formula  functional  result
TeO2 on BiTeI  HSE06 with r²SCAN's spin-orbit shift  computed band gap of BiTeI 1.17 eV; computed band gap of TeO$_{2}$ 3.67 eV
MoS$_{2}$/PtSe$_{2}$ vdW heterojunction  HSE06 with r²SCAN's spin-orbit shift  computed band gap of PtSe$_{2}$ 1.74 eV; computed band gap of MoS$_{2}$ 2.07 eV
MoSeS/PdSe$_{2}$ vdW heterojunction  HSE06 with r²SCAN's spin-orbit shift  computed band gap of PdSe$_{2}$ 2.25 eV; computed band gap of MoSeS 1.94 eV
BiTeI/HfNBr vdW heterojunction  HSE06 with r²SCAN's spin-orbit shift  computed band gap of HfNBr 2.97 eV; computed band gap of BiTeI 1.17 eV